Calculated properties

amorphous Ga-Zn oxide (Ga:Zn = 2:1), O atom (bonded to 3 Ga and 1 Zn; 2.91 Å from the defect) at an O vacancy holding one H (charge +1; as H on metal; the missing O was bonded to 2 Ga and 1 Zn; nearest metals Ga at 1.7 Å, Zn at 2.0 Å, Ga at 2.5 Å, Zn at 2.9 Å and Ga at 3.1 Å) by LAK on r²SCAN geometries (remark: such values missed their lab check; a learned potential made the glass; includes a lasting rearrangement of the glass) => quadrupole coupling C_Q of ¹⁷O -3.26 MHz
In-Ga-Zn oxide (amorphous, 2:1:1 metal atomic ratio), O atom (bonded to 3 In and 1 Ga; 2.61 Å from the defect) at an O vacancy holding one H (charge -1; as H on metal; the missing O was bonded to 3 In and 1 Zn; nearest metals In at 1.8 Å, In at 2.1 Å, Zn at 2.2 Å, In at 2.3 Å and Ga at 3.2 Å) by LAK on r²SCAN geometries (remark: such values missed their lab check; a learned potential made the glass; it may ionize in a larger cell; metals trap two of the electrons, and in HSE06 such forms are almost never as stable as charge +1) => quadrupole coupling C_Q of ¹⁷O -1.89 MHz